Au10NiPb3O12 (space group C2, #5) by PBE+U -> unit-cell edge length a 13.98 Å, b lattice parameter 10.98 Å, length of lattice vector c 5.777 Å, conventional unit-cell parameter β 113.1 deg
Sb2SSeTe, sheet by PBE -> unit-cell edge length a 4.105 Å, mean nearest-neighbour distance 2.846 Å, vertical distance between the top and bottom atoms 7.049 Å
LuSnPBr (space group R3m), -0.75% uniaxial strain along [0001] by rVV10 -> unit-cell edge length a 3.881 Å, length of lattice vector c 25.69 Å, mass density 6.015 g cm⁻³, mean nearest-neighbour distance 2.809 Å, smallest first-neighbour distance of bromine 2.923 Å, first-shell Br bond distance (max.) 2.923 Å
CuPdNiGa (space group F-43m, #216), P = 10 GPa by PBE -> unit-cell edge length a 5.833 Å, mass density 9.984 g cm⁻³, mean nearest-neighbour distance 2.526 Å, smallest first-neighbour distance of gallium 2.526 Å, first-shell Ga bond distance (max.) 2.526 Å, volume change -5.319 %